Simulation summary

cubic potassium metaniobate (space group Pm-3m, cubic), +2% uniaxial strain parallel to [001]
functional: DD-PBE0
lowest photon energy hν with α ≥ 10 μm⁻¹: 3.509 eV
reflectivity at 589 nm: 17.04 %
n(589 nm): 2.406
Im(ñ) at 589 nm: 0.000
n(193 nm): 1.381
Im(ñ) at 193 nm: 1.880
measured: unstrained KNbO3 (Amm2): refractive index = 2.2 (single crystal, at 633 nm)

21H-carborundum, -3% isotropic strain within the (0001) plane
functional: HSE06
calculated band gap: 2.32 eV
measured: unstrained SiC (4H, P63mc): band gap = 3.23 eV (300 K)

Au6NiBi (space group P4/mmm), on the lattice of Pd6NiBi
functional: PET-OMat-S (machine-learned potential)
elastic constant C44: 46.98 GPa
Hill-averaged Poisson ratio: 0.448
longitudinal acoustic velocity (polycrystalline average): 3.923 km/s
speed of sound (shear waves, polycrystal): 1.202 km/s
Debye temperature from elastic wave velocities: 161.8 K

tetragonal Mn2CuSnS4 (space group I-42m, tetragonal)
functional: r²SCAN
magnetization M: 0.00 μ_B/atom